r2SCAN with a full core hole predicts that an O atom (of a hydroxyl; neighbours Zn at 2.00 Å (which has 4 O), Zn at 2.06 Å (4 O), Zn at 2.11 Å (4 O); H at 0.987 Å; 0.99 Å from the defect) at interstitial H (charge +1; as a hydroxyl; nearest metals Zn at 2.4 Å, Zn at 2.4 Å, Zn at 2.7 Å, In at 2.8 Å and Ga at 2.9 Å) in reduced-density amorphous InGaZnO4 (ρ = 5.24 g cm⁻³) (remark: such values missed their lab check; a learned potential made the glass; includes a lasting rearrangement of the glass) has an oxygen K-edge absorption threshold shift ΔE relative to the same atom in the absence of the defect of 1.83 eV and an O K-edge XANES centroid shift (same atom, with defect minus without) of 0.97 eV.
r2SCAN with a full core hole predicts that an O atom (neighbours Ga at 1.91 Å (which has 4 O), Ga at 2.12 Å (4 O), In at 2.15 Å (5 O), In at 2.57 Å (6 O); 2.4 Å from the defect) at an O vacancy (charge 0; the missing O was bonded to 2 In and 2 Ga; nearest metals In at 1.9 Å, Ga at 1.9 Å, Ga at 2.4 Å, In at 2.4 Å and In at 3.6 Å) in amorphous 2:3:1 indium-gallium-zinc oxide (remark: such values missed their lab check; a learned potential made the glass) has an oxygen K-edge absorption threshold shift ΔE relative to the same atom in the absence of the defect of -0.39 eV and an O K-edge XANES centroid shift (same atom, with defect minus without) of -0.44 eV.
LAK with a full core hole on r2SCAN geometries predicts that an O atom (neighbours In at 2.16 Å (which has 6 O), In at 2.17 Å (6 O), In at 2.19 Å (5 O), In at 2.20 Å (5 O); 2.98 Å from the defect) at an O vacancy (charge +2; the missing O was bonded to 2 In and 2 Zn; nearest metals In at 2.3 Å, In at 2.6 Å, Zn at 2.7 Å, Zn at 3.0 Å and Zn at 3.1 Å) in amorphous 2:1:3 indium-gallium-zinc oxide (remark: such values missed their lab check; a learned potential made the glass) has an oxygen K-edge absorption threshold shift ΔE relative to the same atom in the absence of the defect of -0.27 eV and an O K-edge XANES centroid shift (same atom, with defect minus without) of 0.02 eV.
r2SCAN with a full core hole gives an O atom (of a hydroxyl; neighbours Zn at 2.03 Å (which has 5 O), Zn at 2.05 Å (4 O), In at 2.26 Å (6 O); H at 0.969 Å; 0.97 Å from the defect) at interstitial H (charge +1; as a hydroxyl; nearest metals Zn at 2.4 Å, Zn at 2.4 Å, Zn at 2.5 Å, Zn at 2.6 Å and In at 2.8 Å) in a-In-Zn-O (cation ratio In:Zn = 1:2) (remark: such values missed their lab check; a learned potential made the glass) an oxygen K-edge absorption threshold shift ΔE relative to the same atom in the absence of the defect of 1.33 eV and an O K-edge XANES centroid shift (same atom, with defect minus without) of 0.82 eV.
r2SCAN with half a core hole gives an O atom (neighbours Ga at 1.87 Å (which has 4 O), Zn at 1.91 Å (3 O), In at 2.18 Å (5 O), In at 2.48 Å (6 O); 2.47 Å from the defect) at an O vacancy (charge +2; the missing O was bonded to 2 In, 1 Ga and 1 Zn; nearest metals In at 2.3 Å, In at 2.3 Å, Ga at 2.3 Å, Zn at 2.4 Å and Ga at 3.6 Å) in amorphous 3:2:1 indium-gallium-zinc oxide (remark: such values missed their lab check; a learned potential made the glass; includes a lasting rearrangement of the glass) an oxygen K-edge absorption threshold shift ΔE relative to the same atom in the absence of the defect of 0.08 eV and an O K-edge XANES centroid shift (same atom, with defect minus without) of -0.09 eV.
r2SCAN with half a core hole predicts that an O atom (of a hydroxyl; neighbours Ga at 1.88 Å (which has 4 O), In at 2.12 Å (6 O); H at 0.994 Å; 0.99 Å from the defect) at interstitial H (charge +1; as a hydroxyl; nearest metals Ga at 2.5 Å, In at 2.7 Å, In at 2.7 Å, Ga at 2.8 Å and In at 3.1 Å) in a-In-Ga-O (cation ratio In:Ga = 1:1) (remark: such values missed their lab check; a learned potential made the glass) has an oxygen K-edge absorption threshold shift ΔE relative to the same atom in the absence of the defect of 1.80 eV and an O K-edge XANES centroid shift (same atom, with defect minus without) of 1.76 eV.
r2SCAN with half a core hole gives an O atom (neighbours Ga at 1.90 Å (which has 4 O), Zn at 1.99 Å (4 O), Zn at 2.07 Å (4 O), Zn at 2.10 Å (4 O); 2.2 Å from the defect) at an O vacancy (charge +2; the missing O was bonded to 2 Ga and 1 Zn; nearest metals Ga at 2.0 Å, Zn at 2.5 Å, Zn at 3.1 Å, Ga at 3.2 Å and Zn at 3.4 Å) in amorphous 1:3:6 indium-gallium-zinc oxide (remark: such values missed their lab check; a learned potential made the glass; includes a lasting rearrangement of the glass) an oxygen K-edge absorption threshold shift ΔE relative to the same atom in the absence of the defect of 0.33 eV and an O K-edge XANES centroid shift (same atom, with defect minus without) of -0.40 eV.
r2SCAN with a full core hole gives an O atom (neighbours Ga at 1.90 Å (which has 4 O), Zn at 1.98 Å (4 O), Zn at 2.05 Å (4 O), Zn at 2.10 Å (4 O); 1.75 Å from the defect) at an O vacancy (charge +2; the missing O was bonded to 2 Ga and 2 Zn; nearest metals Ga at 1.8 Å, Zn at 2.3 Å, Zn at 2.6 Å, Ga at 2.6 Å and Zn at 3.0 Å) in a-Ga-Zn-O (cation ratio Ga:Zn = 2:1) (remark: such values missed their lab check; a learned potential made the glass; includes a lasting rearrangement of the glass) an oxygen K-edge absorption threshold shift ΔE relative to the same atom in the absence of the defect of 0.38 eV and an O K-edge XANES centroid shift (same atom, with defect minus without) of -0.71 eV.
r2SCAN with half a core hole predicts that an O atom (of a hydroxyl; neighbours Ga at 1.87 Å (which has 5 O), Ga at 1.94 Å (5 O); H at 0.994 Å; 0.99 Å from the defect) at interstitial H (charge +1; as a hydroxyl; nearest metals Ga at 2.4 Å, Ga at 2.4 Å, Ga at 2.6 Å, Zn at 2.7 Å and Zn at 3.1 Å) in a-Ga-Zn-O (cation ratio Ga:Zn = 5:1) (remark: such values missed their lab check; a learned potential made the glass) has an oxygen K-edge absorption threshold shift ΔE relative to the same atom in the absence of the defect of 1.88 eV and an O K-edge XANES centroid shift (same atom, with defect minus without) of 2.18 eV.
LAK with a full core hole on r2SCAN geometries gives an O atom (neighbours Zn at 1.97 Å (which has 4 O), In at 2.02 Å (5 O), Zn at 2.04 Å (5 O); 3.74 Å from the defect) at an O vacancy (charge 0; the missing O was bonded to 1 In and 3 Zn; nearest metals Zn at 1.9 Å, In at 2.2 Å, Zn at 2.3 Å, Zn at 2.3 Å and In at 3.3 Å) in a-In-Zn-O (cation ratio In:Zn = 2:1) (remark: such values missed their lab check; a learned potential made the glass; includes a lasting rearrangement of the glass) an oxygen K-edge absorption threshold shift ΔE relative to the same atom in the absence of the defect of -0.57 eV and an O K-edge XANES centroid shift (same atom, with defect minus without) of -0.18 eV.
r2SCAN with half a core hole predicts that an O atom (of a hydroxyl; neighbours Zn at 2.02 Å (which has 4 O), Zn at 2.11 Å (5 O), Zn at 2.12 Å (4 O); H at 0.968 Å; 0.97 Å from the defect) at interstitial H (charge +1; as a hydroxyl; nearest metals Zn at 2.3 Å, Zn at 2.4 Å, Zn at 2.5 Å, Zn at 2.7 Å and Zn at 2.7 Å) in a-Ga-Zn-O (cation ratio Ga:Zn = 1:5) (remark: such values missed their lab check; a learned potential made the glass; includes a lasting rearrangement of the glass) has an oxygen K-edge absorption threshold shift ΔE relative to the same atom in the absence of the defect of 2.28 eV and an O K-edge XANES centroid shift (same atom, with defect minus without) of 1.04 eV.